Within r2SCAN meta-GGA, Ti_Co at the Si-terminated CoSi₂(111)/N-terminated WC-type TaN(0001) coincidence interface (most favorable segregation site, 1 solute per 0.86 nm², supercell with 7:12 surface cells, rotation angle 10.9°, in-plane strains in TaN of -2.2% and -2.2%) (remark: an idealized interface, with no sites tried inside the TaN; a lower structure may exist; the clean interface may be only metastable) is found to have a d_min(Ti-N) at the Ti solute of 1.89 Å, a QTAIM charge of the Ti solute of 1.69 e and a Ti solute Voronoi volume of 12.5 Å^3.